First-principles data

At the r²SCAN level, the aluminum–zirconium complex (Al$_\text{Y}$–Zr$_\text{Y}$) in cubic yttrium oxide (space group Ia$\bar{3}$, cubic) (charge +1, on the Y site with 6 O at 2.28 Å and the Y site with 6 O at 2.25 to 2.33 Å, atom: Zr with 6 O at 2.02 to 2.21 Å, part of the defect) shows a Zr Bader charge q (ground state) of 2.62 e. According to r2SCAN on r2SCAN+rVV10 geometries, a surface Zr atom (bonded to 6 O, and to O of the adsorbate; 1.6 Å below the adsorbate-free surface's top heavy atom) beside intact adsorbed CO2 on hydroxylated monoclinic ZrO$_2$($\bar{1}$11) surface (4.5 bridging OH/nm²) (coverage 0.75 per nm²) (remark: a bond of the surface opens) has a ground-state QTAIM charge of Zr of 2.65 e and a Bader charge of Zr with the core hole (hole charge included) of 2.71 e.